Calculated properties

Calculations on a Mg dopant on an Al site (MgAl) in MnAl [Pm-3m, No. 221] (substituted fraction x = 1/16) with BEEF-vdW (remark: doubtful: it includes the strain energy of another functional's geometry) yield a substitutional energy of 1.0 eV.

With PBEsol, we obtain for Si substituting for Ge in Sc3GeTe2 [C2/c] (1 in 6) a substitutional energy of 0.3 eV.

Calculations on a Pb dopant on an Al site (PbAl) (14-fold site) in Fe4Al3Si [P4/mmm, No. 123] (substituted fraction x = 1/12) with r2SCAN (remark: doubtful: it includes the strain energy of another functional's geometry) yield a substitutional energy of 3.6 eV.

Calculations on a Zn dopant on a Co site (ZnCo) (next to 2 Co and 10 Cu) in Co2PtCu5 [Cmmm, No. 65] (substituted fraction x = 1/8) with HSE06 (remark: doubtful) yield a substitutional energy of 0.0 eV.

With GAM, we obtain for a Pt dopant on a Cu site (PtCu) in CoAu2CuSn4 [P2/m, No. 10] (substituted fraction x = 1/4) (remark: doubtful: it includes the strain energy of another functional's geometry) a substitutional energy of -1.0 eV.

Calculations on a Te dopant on a P site (TeP) in Ga3N2P [Imm2, No. 44] (substituted fraction x = 1/5) with PET-MAD-S 1.6+D3(BJ) (machine-learned potential) yield a substitutional energy of 1.6 eV.

Calculations on a Ru dopant on a Nb site (RuNb) in 2H-NbSe2 (substituted fraction x = 1/8) with PET-OMat-S (machine-learned potential) (remark: doubtful: it includes the strain energy of another functional's geometry) yield a substitutional energy of 0.9 eV.

Calculations on a Cd dopant on a Sc site (CdSc) in orthorhombic LaScO3 [Pnma, No. 62] (substituted fraction x = 1/8) with PBEsol yield a substitutional energy of 8.2 eV.

With HSE06, we obtain for a P dopant on a S site (PS) (site 2 of 4) in SnBi4S7 [P-3m1, No. 164] (substituted fraction x = 1/21) (remark: doubtful: it includes the strain energy of another functional's geometry) a substitutional energy of 1.5 eV.

With r2SCAN+rVV10+SOC, we obtain for a Mo dopant on a Zr site (MoZr) (8-fold site) in Zr5Pt3 [P63/mcm, No. 193] (substituted fraction x = 1/20) (remark: doubtful: it includes the strain energy of another functional's geometry) a substitutional energy of 0.5 eV.

With PBEsol, we obtain for an O dopant on a F site (OF) (next to 1 Fe and 2 Mg) in MgFeF4 [C2/c, No. 15] (substituted fraction x = 1/16) a substitutional energy of 1.0 eV.

With r2SCAN+rVV10, we obtain for a Co dopant on a Si site (CoSi) (4-fold site) in Pt2Si3 [P63/mmc, No. 194] (substituted fraction x = 1/18) a substitutional energy of 1.3 eV.

Calculations on a Bi dopant on a Sn site (BiSn) in ZrRhSn [P-62c, No. 190] (substituted fraction x = 1/12) with r2SCAN yield a substitutional energy of 0.9 eV.

Calculations on a Se dopant on a P site (SeP) (next to 4 In) in In4AlP4Sb [I-4m2, No. 119] (substituted fraction x = 1/12) with SG4 (remark: doubtful: it includes the strain energy of another functional's geometry) yield a substitutional energy of 0.2 eV.

Calculations on an Al dopant on a Sb site (AlSb) in Sc10Sn3Sb3 [P31m, No. 157] (substituted fraction x = 1/9) with r2SCAN yield a substitutional energy of 1.4 eV.

With optB86b-vdW, we obtain for Se substituting for O in ferroelectric LiTaO3 [R3c] (1 in 24) (remark: doubtful: it includes the strain energy of another functional's geometry) a substitutional energy of 5.9 eV.

With PET-MAD-S 1.6 (machine-learned potential), we obtain for P substituting for N (next to 6 Nb) in ZrNb3N4 [P-6m2] (1 in 16) a substitutional energy of 3.3 eV.

With OFR2, we obtain for a P dopant on a Se site (PSe) (site 3 of 4) in MgCd5Se4Te2 [P3m1, No. 156] (substituted fraction x = 1/12) (remark: doubtful: it includes the strain energy of another functional's geometry) a substitutional energy of 2.0 eV.

With r2SCAN, we obtain for a Hg dopant on an In site (HgIn) (next to 2 Sb and 2 Te) in AgIn3Sb2Te2 [P-4m2, No. 115] (substituted fraction x = 1/12) a substitutional energy of 1.0 eV.

Calculations on Al substituting for Fe in YFe2Ge2 [I4/mmm] (1 in 10) with r2SCAN (remark: doubtful: it includes the strain energy of another functional's geometry) yield a substitutional energy of -0.8 eV.

With WC, we obtain for Sr substituting for K in Rb2KAg3Sb2 [R-3m] (1 in 4) (remark: doubtful: it includes the strain energy of another functional's geometry) a substitutional energy of 0.3 eV.

Calculations on Ge substituting for Hg in beta-HgS [F-43m] (1 in 16) with LDA (remark: doubtful: it includes the strain energy of another functional's geometry) yield a substitutional energy of 0.5 eV.

Calculations on Hg substituting for In (next to 5 In and 6 Pd) in PdIn [C2/m] (1 in 15) with PBEsol yield a substitutional energy of 0.6 eV.

Calculations on a Mg dopant on a Cd site (MgCd) (site 2 of 2) in Cd2HgSe3 [R3, No. 146] (substituted fraction x = 1/8) with HSE06 yield a substitutional energy of -1.3 eV.

With OFR2, we obtain for an In dopant on an Al site (InAl) (next to 6 Al, 2 Ir and 5 Pd) in IrPd3Al4 [R3, No. 146] (substituted fraction x = 1/16) (remark: doubtful: it includes the strain energy of another functional's geometry) a substitutional energy of 1.3 eV.

With PBEsol, we obtain for a Ti dopant on a Tl site (TiTl) in Li2AgTlCl6 [R3, No. 146] (substituted fraction x = 1/4) a substitutional energy of -3.8 eV.

With r2SCAN+rVV10, we obtain for Lu incorporated on the Sb sublattice in SnSb<sub>2</sub>Te<sub>4</sub> [R-3m] (substituted fraction x = 1/8) a substitutional energy of -3.4 eV.

With PET-OMat-S (machine-learned potential), we obtain for a Ta dopant on an Yb site (TaYb) in YbHg2 [P6/mmm, No. 191] (substituted fraction x = 1/12) a substitutional energy of 3.2 eV.

Calculations on Zn substituting for Mg in MgHf2Zr [P4mm] (1 in 9) with PET-OMAD-S (machine-learned potential) yield a substitutional energy of -0.3 eV.

Calculations on Sn substituting for Si in Pt3Si [Pnma] (1 in 8) with PBEsol yield a substitutional energy of 1.3 eV.

With r2SCAN, we obtain for Ir substituting for Co in Ca2CoCuN2 [Pmmm] (1 in 4) a substitutional energy of 0.1 eV.

With PBEsol, we obtain for a Ge dopant on a Sb site (GeSb) in Al3PAsSb [P3m1, No. 156] (ε_biaxial = +2.4%, strain plane (0001) in the ordered-cell basis, doping level 1/4) a substitutional energy of 0.7 eV.